| crystal | system | method | remark | TS distance between the Cl and In atoms that become bonded [Å] | TS distance between the Ga and N atoms that become bonded [Å] | TS bond length of the Ga–Cl bond that is cleaved [Å] | lower bound on the imaginary frequency of the transition state [1/cm] |
|---|---|---|---|---|---|---|---|
| otherwise clean InN(10-10) | reaction GaCl2* → GaCl* + Cl* (decomposition of an adsorbed fragment; the group's Cl moves to a surface In atom that is three or more bonds from its site, and its Ga atom bonds to a surface N atom that is two bonds from its site) at two bonded surface atoms (In-H and N-GaCl2), 1.61 nm² cell | r²SCAN+rVV10 | the surface rearranged as it relaxed | 4.16 | 2.72 | 3.33 | 55 |